{"formula": "a-InGaZnO (In:Ga:Zn = 3:1:2)", "case": "Ga atom (bonded to 4 O; 2.62 Å from the defect) at an O vacancy with one H 2.1 Å away (charge -1; as H on metal; the missing O was bonded to 3 In; the metals nearest to the vacant site are In at 1.8 Å, In at 2.1 Å, In at 2.5 Å, In at 3.7 Å and In at 3.7 Å)", "xc": "LAK on r²SCAN geometries", "remark": "such values missed their lab check; a learned potential made the glass; the structure isn't a minimum in HSE06; it may ionize in a larger cell; metals trap two of the electrons, and in HSE06 such forms are almost never as stable as charge +1; the sign means little, as η is near 1", "C_Q (e²qQ/h) of ⁷¹Ga [MHz]": -13.9}
{"formula": "the reactant complex of the gas-phase protolysis Ti(N(CH3)2)4 + H2O2 → Ti(N(CH3)2)3(OOH) + HN(CH3)2", "case": "singlet", "xc": "ωB97M-V//ωB97X-D3(BJ)", "remark": "not checked against measurements", "H − H(separated reactants) at 298 K [kJ/mol]": -34.4}
{"formula": "perovskite CaTiO3 with 1 In substituting for Ti and 1 H interstitial per 8 formula units", "case": "lowest-energy config. found, stress = 0, SG P1, pseudocubic a ≤ b ≤ c", "xc": "r²SCAN+rVV10", "remark": "this method missed its lab check; the cell is polar, so this may be a frozen ferroelectric's response", "soft-mode wavenumber along a [cm-1]": 120, "b-axis soft-mode frequency [cm-1]": 67, "soft phonon frequency for polarization along c [cm-1]": 237, "fractional soft-mode contribution to ε_ion along a": 0.23, "proportion of the ionic dielectric response along b arising from the soft phonon": 0.79, "ratio of the soft-mode dielectric strength to the ionic permittivity along c": 0.07}
{"formula": "dissociation of adsorbed CHCHCHCHCCHCH into adsorbed CHCHCCHCHCHC and H on Rh(100)", "xc": "harmonic transition-state theory on rev-vdW-DF2", "remark": "this method missed its lab check on barriers", "base-10 logarithm of the forward reaction rate constant in s⁻¹ at 200 °C": 9.3, "base-10 logarithm of the forward reaction rate constant in s⁻¹ at 300 °C": 10.1, "base-10 logarithm of the forward reaction rate constant in s⁻¹ at 400 °C": 10.7, "base-10 logarithm of the per-site reverse rate constant in s⁻¹ at 300 °C and unit coverages": 6.7}
{"formula": "fluorine diffusion along the CSL heterointerface of Rh(111) and Al-terminated α-phase Al2O3(0001)", "case": "near-coincidence 3:1 cell, rotated through 30°, Al2O3 layer under -2.2% and -2.2% in-plane strain", "xc": "PBEsol", "remark": "the same calculation in r2SCAN missed its lab check; an idealized interface; the cell's two interfaces act on each other across the thin layer", "migration barrier of the F_Rh–V_Rh complex in the [-101] direction [eV]": 2.21, "migration barrier of the F_Rh–V_Rh complex in the [1-21] direction [eV]": 2.21}
{"formula": "slab model of the orthorhombic Pca21 HfO2 (001) surface (free-standing, 6 cation layers)", "case": "polar c axis, 1×2 cell, 2 OH⁻ on the P+ face and 2 H⁺ on the P− face, 2 Sm_Hf + 1 V_O per 52 Å² cell, Sm in the outermost cation layer of the P− face", "xc": "LDA on r²SCAN+rVV10 geometries", "remark": "the same calculation in r2SCAN+rVV10 missed its lab check; the doped film is only metastable with the dopants in the middle; includes a rearrangement of a face with the dopants in the middle", "segregation energy from the film center, negative if favorable [eV per Sm]": -0.479}
{"formula": "NH-terminated TiN(111) (1 ML of NH on the sites of the next N layer)", "case": "surface N atom (bonded to 3 Ti, and to Al of the adsorbate; level with the adsorbate-free surface's top heavy atom) beside the adsorbed product of the step N-H* + AlCl3 → N-AlCl2* + HCl, adsorption density 1.08 nm⁻²", "xc": "r²SCAN+rVV10", "remark": "an idealized termination; the product may have lower forms", "distance from N to its nearest bonded Ti neighbour [Å]": 1.97, "length of the longest nitrogen–titanium bond [Å]": 2.07, "N–Al bond length to the adsorbate [Å]": 1.86}
{"formula": "beta-Ga2O3", "case": "Re-for-Ga substitution, charge +3, spin 1/2, on the Ga site with 6 O at a mean 2.00 Å, about Cs symmetry, nucleus: O with 3 Ga at 1.94 to 2.15 Å and 1 Re at 2.02 Å, 2.02 Å from the atom with the most spin, mean of 2 alike", "xc": "PBEsol on HSE06 geometries", "isotropic part of the ¹⁷O hyperfine tensor [MHz]": -0.59, "anisotropic ¹⁷O hyperfine coupling constant b (A∥ = a + 2b) [MHz]": -5.85, "quadrupolar coupling constant χ of oxygen-17 [MHz]": -2.25, "integrated spin magnetization in the atom's Voronoi volume [electrons]": 0.045}
{"formula": "atomic Cl coadsorbed with a pre-existing O adlayer (5.9 atoms nm⁻²) on Si-terminated Mo3Si(110)", "case": "surface cell area 1.35 nm²", "xc": "rev-vdW-DF2", "adsorbate net charge from Bader charge analysis [e]": -0.72, "work function shift upon adsorption [eV]": 0.20, "highest unscaled harmonic adsorbate frequency ω_max [cm-1]": 317}
{"formula": "5-atom Fe cluster on CH3-covered Si(111) with full coverage of one CH3 on each top-layer Si atom", "case": "not reacted with the substrate", "xc": "r²SCAN+rVV10", "remark": "this method missed its lab check; may include a change of the surface itself; an atom lies within the surface; the lowest form lies wholly beneath the top layer; the two forms lie at unlike depths, so it's no preference of shape; the flat form isn't level", "heaped or upright minus flat-lying energy difference [eV]": 4.90}
{"formula": "cubic AlOs", "sg": "Pm-3m", "case": "Au-for-Os substitution", "xc": "optB86b-vdW on r²SCAN geometries", "remark": "not checked against measurements", "dissolution energy of Au with elemental bulk Au and Os as reference states [eV]": -0.26}
{"formula": "a-SiO2 surface, F surface density 4.1 nm⁻²", "case": "etch step (*O)3SiF + Cl2(g) → (*O)2SiClF + *OCl (Cl2 breaking the Si-O back bond), four-coordinate silicon site, initial bond distances 1.56 Å to fluorine and 1.61, 1.62 and 1.63 Å to oxygen, 1.45 nm² cell", "xc": "HSE06-D3(BJ)//r²SCAN+rVV10", "remark": "not checked against measurements; one patch of a glass that a learned potential made; one site of one small amorphous model; the surface is metastable, as it has a lower form", "adsorption energy before reaction (negative if bound) [eV]": -0.39, "reaction energy relative to the separated reactants [eV]": 0.21, "ΔE (separated reactants → product, best site) [eV]": 0.06}